DFT results

formation of 2 OH* from H$_{2}$O* and O* on the Al/Ir-terminated (110) facet of IrAl; RPBE//rev-vdW-DF2; E$_{TS}$ − E$_{IS}$, with the reactants adsorbed separately as the initial state 0.43 eV
the reaction Ir(CH2CHCH2)* + O* → Ir(CH2CCH2)* + OH* on Ir(211); rev-vdW-DF2 (remark: this method missed its lab check); E$_{TS}$ − E$_{IS}$, with the reactants adsorbed separately as the initial state 1.69 eV
surface reaction CH$_{2}$CHCHCH$_{2}$* + O* ⟶ CH$_{2}$CHCHCH* + OH* on the Ru(10-15) slab; rev-vdW-DF2 (remark: this method missed its lab check); E$_{TS}$ − E$_{IS}$, with the reactants adsorbed separately as the initial state 1.85 eV
surface reaction CH$_{3}$CH(CH$_{3}$)NC(CH$_{3}$)NC(CH$_{2}$)CH$_{2}$* + O* ⟶ CH$_{3}$CH(CH$_{2}$)NC(CH$_{3}$)NC(CH$_{2}$)CH$_{2}$* + OH* on the Cu(111) slab; optB88-vdW//rev-vdW-DF2 (remark: the same calculation in rev-vdW-DF2 missed its lab check); E$_{TS}$ − E$_{IS}$, with the reactants adsorbed separately as the initial state 1.24 eV